First-principles data

With ωB97M-V/SMD//B3LYP-D4 with no outer waters, we obtain for [Pd(SO₄)(OH)(H₂O)₂]− in water (square planar, singlet, ligand bound by 1 sulfuryl O; ligand, in any protonation state: sulfate) a Wiberg bond order of the Pd–O bond to the ligand's sulfuryl group of 0.38, a Pd-OH bond order (Wiberg) of 0.54 and a palladium–water Wiberg bond order (WBO) of 0.25.